Computed values

Compound & Symmetry & Functional & Formation enthalpy [eV atom⁻¹] \\
\hline
Mg$_{4}$Sn$_{3}$GeP$_{8}$ & P1, No. 1 & DFT-r2SCAN & -0.40 \\